Computed values

compound & symmetry & case & method & remark & result \\
\hline
Ni(acac)2/SiH2Cl2 thermal ALD process for NiSi2 on Si-terminated NiSi2(111) & - & doses: 10 Pa for 2 s then 100 Pa for 10 s, with 5 s purges, acac: acetylacetonate & a mean-field microkinetic model on optB88-vdW//rev-vdW-DF2 (worse than guessing on published processes) & this model missed its lab check; the model has no sink for the precursor's carbon, so any that stays limits growth; saturation is unsure, as dense layers rebuild the surface; no growth of NiSi2, with solid SiO2 favoured; that may be false, as this functional puts deposition too far uphill & net GPC (Ni, 200 °C) 0.00 atoms/nm²; net GPC (Si, 200 °C) 0.00 atoms/nm²; net GPC (Ni, 400 °C) 0.00 atoms/nm²; net GPC (Si, 400 °C) 0.00 atoms/nm² \\
bare (110) face of RuAl & - & C atom (in C8H10O2Ru; bonded to 3 H and C; one of 2 alike) of reacted tricarbonyl(2,3-dimethylbutadiene)ruthenium (split into C8H10O2Ru (on Al and Ru) and CO (on Ru)), coverage 1.00 per nm² & r2SCAN on r2SCAN+rVV10 geometries & other products may be lower; a charge-transfer final state, so the main line may lie higher & Bader charge of C with the core hole (hole charge included) -1.10 e; number of electrons gained by the adsorbate on core-hole formation from Bader analysis, which overestimates the charge transfer 0.79 \\
amorphous TiO2 with 4.1 OH/nm² & - & reaction O-H* + Ru(tmm)(CO)3 → O-Ru(CO)3(tmm·H)* (Ru(tmm)(CO)3 = tricarbonyl(trimethylenemethane)ruthenium) at a full inhibitor layer of butanethiol (bound by BuSH + OH* → C4H9S* + H2O; 2.7 per nm²), 1.46 nm² cell & optB88-vdW//r2SCAN+rVV10 & not checked against measurements; a surface atom is drawn up, over an unknown barrier; one patch of a glass that a learned potential made & adsorbed-product state energy with respect to the isolated reactants -0.54 eV \\
quartz (silicon(IV) oxide) & P3_221, no. 154 & oxygen self-interstitial next to the oxygen self-interstitial (O_i–O_i), charge +1, spin 1/2, about C2 symmetry, nucleus: Si with 4 O at 1.59 to 1.64 Å, 2.82 Å from the atom with the most spin, mean of 2 alike & r2SCAN on HSE06 geometries & - & net unpaired spin inside the atomic Voronoi polyhedron 0.002 electrons \\